Relaxed structures from a DFT study of the ligand transfer F* + SiCl2(CH3)2 → Cl* + SiFCl(CH3)2, which hands Cl to a top Sc atom (originally bonded to 6 F) on ScF3(100) at its sixfold site

They can include metastable forms and reference structures, such as a clean host or a free molecule. Learned potentials proposed many of the starting structures, and made any amorphous part.

A slab (C2Cl2F90H6Sc30Si), relaxed in r2SCAN+rVV10 with the first 35 atoms held:
131
Lattice="12.7155 0 0 0 12.7155 0 0 0 30" pbc="T T F"
F 8.837 1.39 6.002
F 1.21 3.934 6.002
F 6.298 6.477 6
F 11.379 9.02 6.001
F 3.749 11.561 6.002
Sc 8.912 1.263 7.825
Sc 1.282 3.806 7.824
Sc 6.368 6.349 7.822
Sc 11.455 8.892 7.823
Sc 3.825 11.435 7.824
F 10.866 0.598 7.906
F 0.639 1.844 7.917
F 3.237 3.141 7.907
F 5.725 4.387 7.915
F 8.323 5.684 7.906
F 10.812 6.931 7.918
F 0.694 8.227 7.902
F 3.183 9.474 7.919
F 5.78 10.771 7.904
F 8.268 12.017 7.918
F 4.487 0.663 8.087
F 6.963 1.904 8.101
F 9.573 3.205 8.089
F 12.049 4.447 8.099
F 1.943 5.748 8.091
F 4.419 6.989 8.096
F 7.029 8.292 8.088
F 9.506 9.533 8.1
F 12.117 10.835 8.087
F 1.877 12.076 8.102
Sc 0.005 0.001 8.293
Sc 5.091 2.544 8.293
Sc 10.177 5.087 8.293
Sc 2.548 7.63 8.292
Sc 7.634 10.173 8.293
F 8.99 1.137 9.969
F 1.357 3.702 10.004
F 6.441 6.228 9.968
F 11.516 8.766 9.97
F 3.895 11.334 9.97
F 12.639 0.143 10.207
F 4.992 2.689 10.206
F 10.081 5.241 10.205
F 2.455 7.752 10.206
F 7.562 10.321 10.207
Sc 8.91 1.264 11.919
F 6.999 1.907 11.93
Sc 6.37 6.352 11.919
Sc 11.457 8.892 11.921
Sc 3.825 11.438 11.923
F 4.467 0.634 12.008
F 9.553 3.178 11.986
Sc 1.282 3.804 11.977
F 12.079 4.455 11.961
F 1.934 5.72 12.048
F 4.455 6.996 11.964
F 7.017 8.264 11.976
F 9.543 9.539 11.992
F 12.097 10.803 11.964
F 1.911 12.08 11.995
F 10.804 0.624 12.221
F 0.643 1.897 12.215
F 5.734 4.455 12.202
F 8.264 5.712 12.229
F 10.811 6.998 12.211
F 0.636 8.252 12.213
F 3.188 9.54 12.157
F 5.724 10.799 12.209
F 8.273 12.082 12.217
Sc 5.103 2.536 12.263
F 3.186 3.165 12.262
Sc 10.186 5.078 12.257
Sc 2.557 7.624 12.267
Sc 7.64 10.164 12.268
Sc 0.007 12.703 12.268
F 8.803 1.438 13.984
F 1.129 3.945 14.023
F 6.257 6.535 13.978
F 11.388 9.061 13.989
F 3.74 11.543 13.992
F 5.288 2.382 14.205
F 10.273 4.953 14.214
F 2.656 7.604 14.223
F 7.693 10.021 14.223
F 0.031 12.516 14.219
Sc 8.893 1.273 15.895
F 3.193 3.163 15.874
Sc 6.361 6.367 15.886
Sc 11.454 8.914 15.9
Sc 3.818 11.445 15.907
F 0.633 1.907 15.975
Sc 1.295 3.798 15.98
F 8.243 5.735 16.003
F 10.758 0.629 16.134
F 5.785 4.479 16.094
F 1.898 5.699 16.139
F 10.87 7.022 16.121
F 0.609 8.288 16.12
F 5.69 10.798 16.102
F 8.293 12.102 16.061
F 3.218 9.574 16.196
F 4.463 0.57 16.268
Sc 5.096 2.539 16.329
F 9.545 3.117 16.275
Sc 10.175 5.084 16.328
F 4.511 6.958 16.295
F 6.998 8.198 16.317
F 9.591 9.488 16.281
F 12.066 10.749 16.332
F 1.96 12.046 16.273
Sc 0.007 -0.001 16.353
F 7.061 1.868 16.357
F 12.123 4.417 16.352
Sc 2.556 7.618 16.364
Sc 7.639 10.162 16.365
F 4.921 2.701 18.145
F 12.695 0.178 18.182
F 9.982 5.233 18.157
F 2.459 7.642 18.199
F 7.6 10.329 18.188
H 11.291 2.907 18.389
H 12.472 6.094 18.372
Cl 1.812 3.511 18.57
C 12.657 5.93 19.434
C 11.527 2.936 19.453
H 0.838 6.482 19.718
H 11.836 1.938 19.764
Si 0.163 4.139 19.783
H 10.628 3.235 19.995
H 11.798 6.307 19.991
Cl 0.851 3.892 21.691

A slab (C2Cl2F90H6Sc30Si), relaxed in r2SCAN+rVV10 with the first 35 atoms held:
131
Lattice="12.7155 0 0 0 12.7155 0 0 0 30" pbc="T T F"
F 8.837 1.39 6.002
F 1.21 3.934 6.002
F 6.298 6.477 6
F 11.379 9.02 6.001
F 3.749 11.561 6.002
Sc 8.912 1.263 7.825
Sc 1.282 3.806 7.824
Sc 6.368 6.349 7.822
Sc 11.455 8.892 7.823
Sc 3.825 11.435 7.824
F 10.866 0.598 7.906
F 0.639 1.844 7.917
F 3.237 3.141 7.907
F 5.725 4.387 7.915
F 8.323 5.684 7.906
F 10.812 6.931 7.918
F 0.694 8.227 7.902
F 3.183 9.474 7.919
F 5.78 10.771 7.904
F 8.268 12.017 7.918
F 4.487 0.663 8.087
F 6.963 1.904 8.101
F 9.573 3.205 8.089
F 12.049 4.447 8.099
F 1.943 5.748 8.091
F 4.419 6.989 8.096
F 7.029 8.292 8.088
F 9.506 9.533 8.1
F 12.117 10.835 8.087
F 1.877 12.076 8.102
Sc 0.005 0.001 8.293
Sc 5.091 2.544 8.293
Sc 10.177 5.087 8.293
Sc 2.548 7.63 8.292
Sc 7.634 10.173 8.293
F 8.967 1.133 9.974
F 1.351 3.699 9.971
F 6.411 6.234 9.968
F 11.47 8.807 10.003
F 3.855 11.336 9.971
F 12.644 0.122 10.211
F 5.009 2.678 10.209
F 10.115 5.23 10.205
F 2.525 7.754 10.206
F 7.618 10.313 10.208
Sc 8.904 1.264 11.925
Sc 1.28 3.808 11.923
Sc 6.371 6.351 11.92
Sc 3.814 11.439 11.924
F 4.435 0.645 12.017
F 6.984 1.889 11.988
F 9.537 3.178 11.955
F 12.081 4.441 11.991
F 1.921 5.72 12.005
F 6.997 8.27 11.963
Sc 11.45 8.89 11.978
F 12.067 10.819 12.042
F 1.897 12.062 12.024
F 4.454 6.982 12.051
F 0.65 8.261 12.112
F 9.53 9.523 12.131
F 5.718 10.824 12.108
F 10.805 0.645 12.215
F 0.653 1.908 12.17
F 3.18 3.185 12.219
F 5.737 4.451 12.197
F 8.27 5.716 12.177
F 10.816 6.982 12.221
F 3.198 9.535 12.21
F 8.281 12.08 12.233
Sc 5.092 2.539 12.272
Sc 10.18 5.071 12.268
Sc 2.548 7.624 12.264
Sc 7.622 10.169 12.268
Sc 0 12.713 12.276
F 8.835 1.462 13.99
F 1.186 3.931 13.993
F 6.369 6.491 13.983
F 11.553 8.957 14.029
F 3.805 11.548 13.999
F 5.174 2.447 14.229
F 10.208 4.882 14.218
F 2.51 7.527 14.227
F 7.455 10.079 14.212
F 0.092 12.686 14.233
Sc 8.896 1.285 15.902
Sc 1.272 3.81 15.905
Sc 6.373 6.366 15.896
F 9.525 9.52 15.932
Sc 3.811 11.452 15.917
F 10.84 6.979 15.974
Sc 11.423 8.893 15.991
F 10.762 0.637 16.12
F 3.15 3.191 16.084
F 5.756 4.493 16.15
F 8.235 5.716 16.126
F 4.494 6.955 16.13
F 3.168 9.573 16.107
F 8.251 12.128 16.052
F 4.446 0.588 16.248
F 0.673 1.941 16.194
F 12.1 10.77 16.159
F 7.047 1.889 16.309
F 9.533 3.116 16.338
F 12.136 4.407 16.291
F 1.888 5.658 16.31
Sc 2.556 7.614 16.35
F 0.597 8.248 16.305
F 6.969 8.206 16.329
Sc 7.627 10.171 16.338
F 5.649 10.803 16.284
F 1.966 12.057 16.317
Sc 5.094 2.546 16.373
Sc 10.184 5.081 16.36
Sc 12.71 12.703 16.374
F 12.624 0.018 18.209
F 4.982 2.638 18.198
F 10.178 5.278 18.187
F 2.734 7.668 18.184
F 7.825 10.263 18.157
H 0.319 6.569 18.402
H 1.297 9.826 18.363
Cl 10.83 8.99 18.578
C 1.05 9.821 19.426
C 0.158 6.738 19.467
H 0.65 10.8 19.693
H 12.022 6.134 19.785
Si 12.524 8.514 19.793
H 1.056 6.428 20.003
H 1.966 9.629 19.986
Cl 11.833 8.739 21.703

A slab (C2Cl2F90H6Sc30Si), relaxed in r2SCAN+rVV10 with the first 35 atoms held:
131
Lattice="12.7155 0 0 0 12.7155 0 0 0 30" pbc="T T F"
F 8.837 1.39 6.002
F 1.21 3.934 6.002
F 6.298 6.477 6
F 11.379 9.02 6.001
F 3.749 11.561 6.002
Sc 8.912 1.263 7.825
Sc 1.282 3.806 7.824
Sc 6.368 6.349 7.822
Sc 11.455 8.892 7.823
Sc 3.825 11.435 7.824
F 10.866 0.598 7.906
F 0.639 1.844 7.917
F 3.237 3.141 7.907
F 5.725 4.387 7.915
F 8.323 5.684 7.906
F 10.812 6.931 7.918
F 0.694 8.227 7.902
F 3.183 9.474 7.919
F 5.78 10.771 7.904
F 8.268 12.017 7.918
F 4.487 0.663 8.087
F 6.963 1.904 8.101
F 9.573 3.205 8.089
F 12.049 4.447 8.099
F 1.943 5.748 8.091
F 4.419 6.989 8.096
F 7.029 8.292 8.088
F 9.506 9.533 8.1
F 12.117 10.835 8.087
F 1.877 12.076 8.102
Sc 0.005 0.001 8.293
Sc 5.091 2.544 8.293
Sc 10.177 5.087 8.293
Sc 2.548 7.63 8.292
Sc 7.634 10.173 8.293
F 8.928 1.178 10.005
F 1.31 3.705 9.971
F 6.422 6.22 9.971
F 11.527 8.788 9.97
F 3.87 11.321 9.969
F 12.695 0.121 10.208
F 5.075 2.683 10.208
F 10.101 5.205 10.21
F 2.464 7.763 10.209
F 7.569 10.315 10.205
Sc 1.271 3.81 11.924
Sc 6.362 6.35 11.924
Sc 11.453 8.894 11.922
Sc 3.829 11.437 11.921
F 4.471 0.634 11.964
Sc 8.908 1.26 11.98
F 9.542 3.183 12.045
F 12.076 4.45 12.025
F 1.91 5.725 12.017
F 4.447 6.992 11.986
F 7.013 8.258 11.956
F 9.544 9.544 11.989
F 12.111 10.801 12.01
F 10.817 0.613 12.115
F 6.993 1.911 12.131
F 3.17 3.176 12.108
F 1.918 12.085 12.051
F 0.639 1.91 12.208
F 5.722 4.456 12.23
F 8.256 5.713 12.212
F 10.809 6.999 12.167
F 0.632 8.253 12.22
F 3.178 9.542 12.197
F 5.721 10.783 12.178
F 8.258 12.073 12.22
Sc 5.08 2.539 12.267
Sc 10.173 5.083 12.276
Sc 2.55 7.625 12.272
Sc 7.638 10.157 12.267
Sc 0.006 12.71 12.266
F 9.008 1.325 14.032
F 1.263 3.918 13.999
F 6.293 6.545 13.989
F 11.358 9.015 13.992
F 3.827 11.577 13.984
F 4.915 2.45 14.212
F 10.264 5.061 14.233
F 2.634 7.532 14.229
F 7.67 9.971 14.217
F 12.687 12.617 14.23
F 6.983 1.891 15.934
Sc 1.27 3.823 15.917
Sc 6.354 6.37 15.9
Sc 11.446 8.898 15.906
Sc 3.833 11.451 15.897
Sc 8.882 1.264 15.994
F 8.299 12.065 15.982
F 0.627 1.946 16.111
F 5.712 4.496 16.052
F 8.221 5.724 16.122
F 0.609 8.279 16.081
F 3.216 9.578 16.149
F 5.694 10.801 16.124
F 1.953 12.041 16.134
F 9.558 3.141 16.161
F 1.904 5.675 16.25
F 10.849 7.028 16.197
F 4.429 0.575 16.33
F 10.772 0.622 16.305
Sc 5.085 2.541 16.338
F 3.109 3.174 16.279
F 12.14 4.428 16.314
F 4.506 6.973 16.31
F 6.991 8.201 16.332
F 9.595 9.491 16.291
F 12.061 10.746 16.311
Sc 0.016 12.703 16.349
Sc 10.17 5.075 16.374
Sc 2.552 7.632 16.373
Sc 7.643 10.164 16.358
F 0.191 0.041 18.184
F 5.276 2.634 18.158
F 10.084 5.104 18.209
F 2.44 7.727 18.198
F 7.633 10.35 18.187
H 11.451 2.205 18.37
H 10.501 11.661 18.4
Cl 8.276 1.352 18.58
C 11.208 2.191 19.433
C 10.324 11.821 19.464
H 10.807 3.168 19.709
Si 9.971 0.88 19.796
H 9.469 11.215 19.766
H 12.126 1.997 19.99
H 11.215 11.507 20.009
Cl 9.278 1.1 21.706

A slab (ClF89Sc30), relaxed in r2SCAN+rVV10 with the first 35 atoms held:
120
Lattice="12.7155 0 0 0 12.7155 0 0 0 30" pbc="T T F"
F 8.837 1.39 6.002
F 1.21 3.934 6.002
F 6.298 6.477 6
F 11.379 9.02 6.001
F 3.749 11.561 6.002
Sc 8.912 1.263 7.825
Sc 1.282 3.806 7.824
Sc 6.368 6.349 7.822
Sc 11.455 8.892 7.823
Sc 3.825 11.435 7.824
F 10.866 0.598 7.906
F 0.639 1.844 7.917
F 3.237 3.141 7.907
F 5.725 4.387 7.915
F 8.323 5.684 7.906
F 10.812 6.931 7.918
F 0.694 8.227 7.902
F 3.183 9.474 7.919
F 5.78 10.771 7.904
F 8.268 12.017 7.918
F 4.487 0.663 8.087
F 6.963 1.904 8.101
F 9.573 3.205 8.089
F 12.049 4.447 8.099
F 1.943 5.748 8.091
F 4.419 6.989 8.096
F 7.029 8.292 8.088
F 9.506 9.533 8.1
F 12.117 10.835 8.087
F 1.877 12.076 8.102
Sc 0.005 0.001 8.293
Sc 5.091 2.544 8.293
Sc 10.177 5.087 8.293
Sc 2.548 7.63 8.292
Sc 7.634 10.173 8.293
F 8.886 1.182 9.976
F 1.316 3.69 9.98
F 6.419 6.259 9.974
F 11.486 8.793 9.98
F 3.818 11.365 9.994
F 0.048 0.121 10.204
F 5.062 2.651 10.211
F 10.121 5.213 10.212
F 2.475 7.748 10.207
F 7.649 10.284 10.206
F 10.819 0.644 11.938
Sc 8.911 1.263 11.933
Sc 1.276 3.807 11.935
Sc 6.358 6.357 11.931
Sc 11.439 8.895 11.934
F 4.435 0.653 12.039
F 9.522 3.186 12.024
F 12.073 4.434 12.042
F 1.898 5.721 12.006
F 4.441 6.991 12.028
F 7.002 8.267 12.025
F 5.737 10.802 12.015
F 12.091 10.811 12.002
Sc 3.822 11.438 11.973
F 7.002 1.893 12.126
F 9.53 9.533 12.075
F 1.895 12.075 12.148
Sc 12.706 0 12.235
F 0.651 1.902 12.231
F 3.18 3.189 12.164
F 5.734 4.455 12.159
F 8.263 5.728 12.189
F 10.812 6.995 12.213
F 0.619 8.258 12.177
F 3.164 9.535 12.192
F 8.281 12.084 12.223
Sc 5.091 2.543 12.275
Sc 10.17 5.081 12.277
Sc 2.535 7.626 12.271
Sc 7.619 10.175 12.275
F 9.116 1.307 14.018
F 1.259 3.904 14.015
F 6.305 6.453 14.002
F 11.407 9.051 14.006
F 4.056 11.44 13.998
F 12.242 0.046 14.173
F 5.123 2.547 14.228
F 10.207 4.978 14.235
F 2.519 7.502 14.223
F 7.533 10.119 14.235
F 1.807 12.119 15.05
Sc 9.019 1.235 15.939
Sc 1.296 3.825 15.932
Sc 6.326 6.375 15.922
Sc 11.359 8.93 15.919
Sc 3.604 11.524 15.92
F 3.042 9.61 16.035
F 4.349 0.648 16.126
F 10.776 7.047 16.108
F 8.314 12.111 16.124
Sc 0.159 12.651 16.09
F 0.667 1.904 16.157
F 7.13 1.865 16.156
F 3.156 3.206 16.224
F 5.736 4.5 16.197
F 8.207 5.728 16.152
F 4.456 6.99 16.221
F 0.508 8.279 16.185
F 9.502 9.546 16.215
F 9.588 3.102 16.296
F 12.136 4.403 16.261
F 1.866 5.68 16.279
F 6.93 8.231 16.294
F 12.061 10.799 16.272
F 5.516 10.867 16.278
F 10.901 0.609 16.446
Sc 5.141 2.519 16.361
Sc 10.168 5.085 16.374
Sc 2.492 7.663 16.362
Sc 7.483 10.221 16.38
Cl 1.868 12.098 17.845
F 5.192 2.498 18.188
F 10.166 5.189 18.2
F 2.505 7.737 18.188
F 7.611 10.301 18.201

A slab (C2Cl2F90H6Sc30Si), relaxed in r2SCAN+rVV10 with the first 35 atoms held:
131
Lattice="12.7155 0 0 0 12.7155 0 0 0 30" pbc="T T F"
F 8.837 1.39 6.002
F 1.21 3.934 6.002
F 6.298 6.477 6
F 11.379 9.02 6.001
F 3.749 11.561 6.002
Sc 8.912 1.263 7.825
Sc 1.282 3.806 7.824
Sc 6.368 6.349 7.822
Sc 11.455 8.892 7.823
Sc 3.825 11.435 7.824
F 10.866 0.598 7.906
F 0.639 1.844 7.917
F 3.237 3.141 7.907
F 5.725 4.387 7.915
F 8.323 5.684 7.906
F 10.812 6.931 7.918
F 0.694 8.227 7.902
F 3.183 9.474 7.919
F 5.78 10.771 7.904
F 8.268 12.017 7.918
F 4.487 0.663 8.087
F 6.963 1.904 8.101
F 9.573 3.205 8.089
F 12.049 4.447 8.099
F 1.943 5.748 8.091
F 4.419 6.989 8.096
F 7.029 8.292 8.088
F 9.506 9.533 8.1
F 12.117 10.835 8.087
F 1.877 12.076 8.102
Sc 0.005 0.001 8.293
Sc 5.091 2.544 8.293
Sc 10.177 5.087 8.293
Sc 2.548 7.63 8.292
Sc 7.634 10.173 8.293
F 8.992 1.142 9.972
F 1.344 3.675 9.973
F 6.44 6.245 9.968
F 11.537 8.768 9.971
F 3.906 11.325 9.998
F 12.615 0.158 10.205
F 4.993 2.676 10.205
F 10.101 5.228 10.208
F 2.463 7.782 10.205
F 7.53 10.316 10.206
Sc 8.912 1.263 11.923
F 6.991 1.89 11.947
Sc 1.285 3.806 11.925
F 1.906 5.724 11.946
Sc 6.367 6.348 11.921
Sc 11.451 8.892 11.922
F 9.533 9.515 11.924
F 1.899 12.063 11.942
F 4.46 0.639 12.028
F 9.54 3.181 11.989
F 12.079 4.431 11.99
F 4.447 6.975 11.982
F 6.993 8.267 12.012
F 12.074 10.812 11.991
Sc 3.824 11.432 11.971
F 10.812 0.644 12.243
F 0.658 1.906 12.22
F 3.185 3.182 12.222
F 5.749 4.446 12.165
F 8.272 5.73 12.215
F 10.834 6.987 12.208
F 0.636 8.272 12.232
F 3.203 9.519 12.22
F 8.294 12.074 12.199
Sc 5.1 2.534 12.264
Sc 10.184 5.076 12.27
Sc 2.549 7.615 12.263
Sc 7.645 10.163 12.26
F 5.735 10.808 12.263
Sc 0.014 12.706 12.256
F 8.76 1.438 13.98
F 1.216 4.006 13.99
F 6.268 6.462 13.988
F 11.314 9.054 13.989
F 3.672 11.594 14.009
F 5.209 2.494 14.22
F 10.247 4.939 14.225
F 2.581 7.404 14.212
F 7.842 10.013 14.208
F 0.123 12.56 14.208
F 5.735 10.784 15.834
F 10.805 0.631 15.882
Sc 8.924 1.272 15.885
Sc 1.286 3.821 15.901
Sc 6.36 6.349 15.901
Sc 11.428 8.909 15.901
F 3.187 9.522 15.93
F 0.688 1.926 16.029
Sc 3.827 11.42 15.965
F 3.16 3.189 16.101
F 8.232 5.699 16.08
F 10.825 7.021 16.071
F 0.577 8.249 16.11
F 8.335 12.103 16.14
F 4.477 0.588 16.163
F 5.761 4.479 16.19
F 12.084 10.757 16.23
F 7.072 1.87 16.306
F 9.565 3.101 16.314
F 12.143 4.407 16.299
F 1.905 5.657 16.348
F 4.506 6.956 16.282
Sc 2.545 7.626 16.338
F 7.012 8.191 16.274
Sc 7.625 10.167 16.314
F 1.94 12.052 16.292
Sc 0.014 12.712 16.307
Sc 5.107 2.518 16.357
Sc 10.187 5.074 16.366
F 9.591 9.503 16.39
F 7.333 10.334 18.134
F 4.111 11.175 18.062
F 5.003 2.542 18.195
F 10.1 5.258 18.186
F 2.547 7.863 18.164
Cl 12.385 0.256 18.587
H 6.583 12.183 19.526
H 5.293 0.693 19.64
H 5.809 9.149 19.576
H 4.082 8.711 19.714
Si 4.413 11.124 19.708
C 5.643 12.444 20.015
C 4.864 9.386 20.067
Cl 2.599 11.599 20.504
H 4.985 9.245 21.142
H 5.827 12.541 21.087

A slab (ClF89Sc30), relaxed in r2SCAN+rVV10 with the first 35 atoms held:
120
Lattice="12.7155 0 0 0 12.7155 0 0 0 30" pbc="T T F"
F 8.837 1.39 6.002
F 1.21 3.934 6.002
F 6.298 6.477 6
F 11.379 9.02 6.001
F 3.749 11.561 6.002
Sc 8.912 1.263 7.825
Sc 1.282 3.806 7.824
Sc 6.368 6.349 7.822
Sc 11.455 8.892 7.823
Sc 3.825 11.435 7.824
F 10.866 0.598 7.906
F 0.639 1.844 7.917
F 3.237 3.141 7.907
F 5.725 4.387 7.915
F 8.323 5.684 7.906
F 10.812 6.931 7.918
F 0.694 8.227 7.902
F 3.183 9.474 7.919
F 5.78 10.771 7.904
F 8.268 12.017 7.918
F 4.487 0.663 8.087
F 6.963 1.904 8.101
F 9.573 3.205 8.089
F 12.049 4.447 8.099
F 1.943 5.748 8.091
F 4.419 6.989 8.096
F 7.029 8.292 8.088
F 9.506 9.533 8.1
F 12.117 10.835 8.087
F 1.877 12.076 8.102
Sc 0.005 0.001 8.293
Sc 5.091 2.544 8.293
Sc 10.177 5.087 8.293
Sc 2.548 7.63 8.292
Sc 7.634 10.173 8.293
F 8.987 1.142 9.974
F 1.348 3.689 9.974
F 6.433 6.238 9.972
F 11.523 8.775 9.973
F 3.903 11.322 9.973
F 12.623 0.147 10.206
F 5.004 2.682 10.206
F 10.1 5.228 10.207
F 2.466 7.767 10.207
F 7.545 10.314 10.208
Sc 8.911 1.264 11.928
Sc 1.283 3.806 11.928
Sc 6.368 6.35 11.927
Sc 11.452 8.891 11.927
Sc 3.824 11.436 11.927
F 4.458 0.636 12.006
F 6.992 1.896 11.963
F 9.547 3.179 11.984
F 12.081 4.44 11.983
F 1.915 5.724 11.995
F 4.45 6.984 11.987
F 6.999 8.268 11.999
F 9.535 9.526 11.972
F 12.084 10.81 11.993
F 1.906 12.071 11.951
F 10.812 0.635 12.241
F 0.652 1.904 12.204
F 3.183 3.178 12.214
F 5.741 4.448 12.196
F 8.27 5.722 12.213
F 10.825 6.989 12.207
F 0.637 8.266 12.216
F 3.196 9.534 12.194
F 5.724 10.81 12.232
F 8.285 12.078 12.203
Sc 5.098 2.535 12.269
Sc 10.183 5.075 12.27
Sc 2.552 7.621 12.272
Sc 7.64 10.165 12.272
Sc 0.012 12.706 12.263
F 8.788 1.436 13.986
F 1.2 3.963 13.991
F 6.284 6.496 13.99
F 11.357 9.044 13.989
F 3.701 11.58 13.99
F 5.171 2.427 14.222
F 10.251 4.931 14.222
F 2.613 7.512 14.226
F 7.731 10.045 14.225
F 0.132 12.561 14.216
F 10.8 0.619 15.934
Sc 8.916 1.269 15.897
Sc 1.281 3.807 15.905
Sc 6.368 6.356 15.905
Sc 11.446 8.897 15.904
Sc 3.816 11.444 15.904
F 0.675 1.914 16.038
F 3.147 3.157 16.104
F 5.75 4.48 16.112
F 8.235 5.694 16.077
F 10.851 7.007 16.057
F 0.6 8.26 16.115
F 3.204 9.568 16.123
F 5.688 10.793 16.051
F 8.319 12.104 16.118
F 12.093 10.752 16.232
F 4.473 0.566 16.262
F 7.063 1.873 16.284
F 9.565 3.097 16.316
F 12.146 4.399 16.306
F 1.919 5.652 16.272
F 4.515 6.967 16.283
F 7.015 8.195 16.282
F 9.6 9.493 16.326
F 1.959 12.055 16.309
Sc 0.006 12.706 16.329
Sc 5.106 2.531 16.372
Sc 10.189 5.069 16.369
Sc 2.554 7.617 16.377
Sc 7.639 10.164 16.373
F 5.035 2.651 18.192
F 10.106 5.263 18.183
F 2.49 7.727 18.198
F 7.502 10.318 18.187
Cl 12.476 0.211 18.616
